Computed values

## TiSi (space group No. 65), (010) facet, 4.2 Å film
DFT-PBE results
density of states N(E) averaged over approximately EF ± 0.2 eV: 0.569 states/eV per atom

## Co3NiAg4Cu8 (space group P3m1)
EAM (force field) results
Debye temperature from elastic constants: 266.9 K

## LiGaTe2 (space group No. 160), (11-20) facet, 4.3 Å film
DFT-PBEsol results
ionization energy: 5.90 eV

## SiGeO4 (space group No. 20), (110) facet, 10.0 Å film
DFT-PBE results
remark: doubtful: the cells may differ in a second way, such as a distortion that only some of them made, so their differences needn't come from the stated change
ionization energy: 8.05 eV

## ZnSiN2 (space group No. 160), (11-20) facet, 6.2 Å film
DFT-PBE results
electron affinity: 4.24 eV

## 3R-MoSSe (space group No. 160), two-dimensional crystal, 4 layers
DFT (LDA) results
remark: doubtful
electron affinity: 5.74 eV

## TiC (space group P63/mmc), (10-10) surface, 9.3 Å film
DFT-PBEsol results
surface energy: 1.99 J/m2
experiment: TiC (Fm-3m): mean surface energy 1.19 J/m² (face)

## Ge2CO2 (space group No. 119), two-dimensional crystal, 2 layers
PBE+D3(BJ) results
remark: doubtful
hole conductivity effective mass (directional harmonic mean): 0.576 m_e